Formula  Space group  Case  Theory  Result
Co3Al4  R-3m  -  r²SCAN  closest Co–Al contact distance 2.39 Å
NiVAsO6  P-31c  -  r2SCAN+U  average net Bader charge per Ni atom 1.45 e; average net Bader charge per V atom 2.39 e; average net Bader charge per As atom 2.90 e; average net Bader charge per O atom -1.12 e
Y$_2$Mg$_3$Cu$_4$  C2/m  -  r²SCAN  atomic volume 19 A^3/atom
HfNiPdAl  P63mc  -  r²SCAN  ρ × λ (worst axis) 17.6 ×10⁻¹⁶ Ω m²
SrCaCu$_2$  Amm2  -  r²SCAN  atomic volume 26 A^3/atom
K$_7$PbBi$_2$B$_{15}$O$_{30}$  R32  -  r2SCAN shifted to the HSE06 gap  refractive index at 589 nm (E ⊥ c) 1.64; refractive index along the c axis at 589 nm 1.66
LaCoRhSi2  I-4m2  -  r²SCAN  ρ × λ (worst axis) 18.3 ×10⁻¹⁶ Ω m²
ZrAuB  Cmcm  -  r²SCAN  elastic constant C$_{44}$ 120 GPa; elastic constant C$_{55}$ 166 GPa; elastic constant C$_{66}$ 136 GPa
TiSb$_3$(PO$_4$)$_6$  R3  -  r2SCAN+U shifted to the HSE06 gap  refractive index at 589 nm (E ⊥ c) 1.73; refractive index along the c axis at 589 nm 1.79
BaNiCo$_3$O$_8$  R$\bar{3}$m  -  r2SCAN+U  closest Co–O contact distance 1.86 Å; closest Ni–O contact distance 1.99 Å; closest Ba–O contact distance 2.68 Å
CaPt2Si2  P4/nmm  -  r²SCAN  absorptive part of the interband relative permittivity at 0.5 eV 47; absorptive part of the interband relative permittivity at 0.75 eV 61; absorptive part of the interband relative permittivity at 1 eV 42; absorptive part of the interband relative permittivity at 1.25 eV 33; absorptive part of the interband relative permittivity at 1.5 eV 21; absorptive part of the interband relative permittivity at 2 eV 11
VTeS$_2$  P2/m  -  r2SCAN+rVV10  V 3d projected DOS at the Fermi level (states/eV per V atom) 0.74; Te 5s projected DOS at the Fermi level (states/eV per Te atom) 0.023; Te 5p projected DOS at the Fermi level (states/eV per Te atom) 0.48; S 3p projected DOS at the Fermi level (states/eV per S atom) 0.11
YbMgNi4  F-43m  -  r²SCAN  J$_s$ 0.20 T; spin polarization at the Fermi level -72 %
MgRuGe$_2$  Cmcm  -  r²SCAN  average Bader volume per Mg atom 5.8 Å^3; average Bader volume per Ru atom 20.3 Å^3; average Bader volume per Ge atom 18.7 Å^3
SrY$_4$Zn$_5$  P4/mmm  -  r²SCAN  atomic volume 24 A^3/atom
NaLiGa$_2$Cl$_8$  I$\bar{4}$m2  -  r2SCAN+rVV10  energy above the hull (EAH) 60 meV atom⁻¹; E$_{coh}$ 3.23 eV/atom; D$_{calc}$ 2.48 g/cm3
Nb$_6$VCr  I4/mmm  -  r²SCAN  mean V spin moment together with the spin it induces in its surroundings 1.72 Bohr magnetons; mean Cr spin moment together with the spin it induces in its surroundings 1.57 Bohr magnetons
BiNiAtO6  P-31c  -  r2SCAN+U shifted to the HSE06 gap  static index of refraction (electronic only) 2.65; clamped-ion dielectric permittivity ε(∞) 7.01; real part of the complex refractive index at 589 nm 2.29; optical birefringence (λ → ∞) 0.029; birefringence value (Δn) at λ = 589 nm 0.196; E$_{onset}$ (direct absorption, α = 1/μm) 1.39 eV
HfZrCo$_2$Sb$_2$  Pm  Mössbauer signal from 121Sb nuclei  r²SCAN  mean IS (vs. InSb) 2.97 mm/s
Hf$_3$C$_2$O  C2/m  -  r²SCAN  closest Hf–C contact distance 2.21 Å; closest Hf–O contact distance 2.33 Å
Ca$_3$Ni$_4$Zn$_4$  I$\bar{4}$3m  -  r²SCAN  Ni NQCC (absolute value) 5.81 MHz; max. NQR freq. (Ni) 2.91 MHz; V$_{zz}$(Zn) -7.64 ×10²¹ V/m²; asymmetry parameter of the electric field gradient at Zn 0.00; Zn NQCC (absolute value) 22.5 MHz; max. NQR freq. (Zn) 6.76 MHz
Ba$_6$Sr$_7$  R$\bar{3}$m  -  r²SCAN  magnetic moment per atom 0.1 μB per atom
CaZnOS  Cmc21  -  r²SCAN  m$_e$* 0.32 m₀
YTiFe$_{10}$  Pmmm  -  r²SCAN  J$_s$ 1.59 T; spin polarization at the Fermi level -45 %